Computed values

Q: What does DFT (r2SCAN) give for PbCoTaO5 in C2/c, #15?
A: The maximum site-projected spin moment is 2.950 μB.

Task: estimate the DFT-PBEsol result for Al3GaAs4 in P-43m, #215 ((111)-plane biaxial strain: -2.25%, cell clamped out of plane) (remark: doubtful).
Answer: static k value 12

Q: What does DFT-PBE give for WRu2Al in Fm-3m, #225 (lattice parameters set to NbRu2Al values)?
A: The density of electronic states g(E) within roughly 0.2 eV on either side of the Fermi level is 1.065 states/eV per atom, the Fermi velocity averaged over the Fermi surface is 2.378 10⁵ m/s, the free-carrier plasma energy averaged over all directions is 3.842 eV and the directionally averaged resistivity–mean free path product is 9.526 10⁻¹⁶ Ω m².

Task: estimate the DFT (r2SCAN) result for In2AlP3 in I-4m2, #119.
Answer: bulk elastic modulus 76 GPa

Q: What does rev-vdW-DF2 give for InB3N2P2 in P-6m2, #187?
A: The formation energy is 0.5 eV/atom.

Q: What does EAM (force field) give for Co2NiCu3 in P-3m1?
A: The lowest zone-center optical phonon frequency (negative if imaginary) is 60.88 cm^-1.

Q: What does DFT-PBE give for Y2BiO2 in I4/mmm (+1.5% biaxial strain in the (001) plane)?
A: The computed electronic band gap is 0.0 eV.
Measurements on unstrained Y2BiO2 (I4/mmm) find a band gap of 0 eV (a metal, no gap).

Q: What does SevenNet-0+D3(BJ) (machine-learned potential) give for YScAl2O6 in P-3m1, #164?
A: The average volume per atom is 11 Å³ per atom.

Task: estimate the WC result for HfCu3O4 in P2/m, #10 (at 1.5 gigapascals).
Answer: average volume per atom 12 Å³ per atom

Task: estimate the DFT-PBE result for Co2P in Fm-3m (on the lattice of Ir2P) (remark: without LO-TO splitting).
Answer: ω_max(Γ) 231 cm^-1

Q: What does DFT-PBE give for gallium (Ga) in I-43d, #220 (-1.5% strain applied along the [110] axis) (remark: doubtful)?
A: The E(ε) − E(0) is -0.165 meV per atom.

Task: estimate the PET-OMAD-S (machine-learned potential) result for SbGa2As3 in P3m1 (remark: doubtful: the cell is unstable against strain in DFT).
Answer: C11 78.86 GPa, C12 34.26 GPa, C13 22.21 GPa, C33 77.84 GPa and C44 -35.55 GPa

Q: What does RPBE give for GaInO3 in R3m (remark: doubtful: it relaxed to a cell whose proportions differ from the given one's by over 8%)?
A: The hole effective mass m_h* harmonically averaged over directions is 3.123 m0.

Task: estimate the DFT-PBEsol result for Lu3Mn3Ga2Si in P-6, #174.
Answer: density of electronic states g(E) within roughly 0.2 eV on either side of the Fermi level 0.907 states/eV per atom, spin polarization near E_F -45.08 % and maximum site-projected spin moment 2.540 μB

Task: estimate the DFT-PBE result for an ultrathin sheet of gallium(II) selenide (GaSe).
Answer: ionisation energy 5.8 eV

Q: What does SevenNet-0 (machine-learned potential) give for Mg2InAl3O8 in Cm, #8?
A: The lowest zone-center optical phonon frequency (negative if imaginary) is 113.3 cm^-1.